tetragonal Ag3FeSc4 (space group P4/mmm) | r2SCAN | Sc 3d electron count per atom (filled states) 1.9 | occupied Sc 3d band centre relative to EF -1.58 eV | Fe 3d electron count per atom (filled states) 6.8 | occupied Fe 3d band centre relative to EF -1.91 eV | Ag 4d electron count per atom (filled states) 9.7 | occupied Ag 4d band centre relative to EF -5.36 eV
monoclinic TiZr2Pb3O9 (space group Cm) | r2SCAN | Ti 3d electron count per atom (filled states) 2.0 | mean energy of the filled titanium 3d states measured from the valence band edge -3.12 eV | O 2p electron count per atom (filled states) 4.9 | mean energy of the filled oxygen 2p states measured from the valence band edge -2.27 eV